DFT results

At the PBEsol level, monoclinic La₄Fe₄AlGa (space group C2) shows a volume of 19.8 A^3/atom.

At the r²SCAN level, orthorhombic ZnGaF₅ (space group Immm) shows a calculated minimum direct band gap of 5.055 eV.

At the MS-PBEl level, tetragonal Mg₅Zr₃ (space group I4/mmm) (ε_biax = -4.5% in the (001) plane) shows a volume of 21.5 A^3/atom.

According to rVV10, monoclinic CHN₅Te₃ (space group Cc) has a volume of 17.6 A^3/atom.

At the r²SCAN level, rhombohedral MgMn₂GeO₆ (space group R3) shows a volume of 9.9 A^3/atom.

According to PBEsol, monoclinic Y₆AsP₄Bi (space group C2/m) (+1.6% strain applied along the [001] axis) has a volume of 23.7 A^3/atom.

At the r2SCAN+D3(BJ) level, rhombohedral Li₂CaPbCl₆ (space group R3) (remark: doubtful: it includes the strain energy of another functional's geometry) shows a ΔEf of -2.09 eV per atom.

According to PBEsol, orthorhombic MoCu₃ (space group Pmmm) has a D(E) averaged from about 0.2 eV below to about 0.2 eV above EF of 0.631 states/eV per atom, a Fermi velocity averaged over the Fermi surface of 3.727 10⁵ m/s and a ΔE (vs. Pmmn phase) of -108.0 meV per atom.